compound & space group & system & functional & remark & result \\
\hline
In$_2$ZrI$_6$ & R$\bar{3}$ & 2D sheet, layer number N = 1 & HSE06 & - & theoretical lowest direct bandgap 2.046 eV \\
IrRh4 & R-3m & (10-11) surface, 4.6 Å film & r2SCAN & - & work function φ 5.14 eV \\
CaTlI$_3$ & - & Hg substitutional on Tl in a sheet, on 1 of 6 sublattice sites & r2SCAN+rVV10 & doubtful: it includes the strain energy of another functional's geometry & energy of substitution 1.68 eV \\
Ca$_2$MgAu$_3$Al$_4$ & P$\bar{4}$m2 & neutral interstitial H, 30 atoms per supercell & r2SCAN+D3(BJ) & - & mean density of states in a window of roughly ±0.4 eV centred on E$_F$ 0.434 states/eV per atom \\
Ba$_2$ZnO$_3$ & C2/c & Ru substitutional on Zn, on 1 of 4 sublattice sites & WC & doubtful: a missing or small moment may come from starting with too little spin, or none & net spin magnetization integrated over the cell 2 μ_B; max. atomic spin moment m$_s$ 1.421 μ_B \\
rock-salt InAs & Fm$\bar{3}$m & - & vdW-DF-cx & - & mean density of states in a window of roughly ±0.2 eV centred on E$_F$ 0.582 states/eV per atom; mean Fermi speed 8.347 10⁵ m/s \\
MgCd2Hg2S5 & Imm2 & - & BEEF-vdW & doubtful: it includes the strain energy of another functional's geometry & E$_{form}$ -0.59 eV atom⁻¹ \\
(010)-oriented CdSiN$_2$ surface & Pna2$_1$ & d$_{slab}$ = 13.3 Å & SCAN+rVV10 & doubtful: it includes the strain energy of another functional's geometry & surface energy γ 2.11 J m-2 \\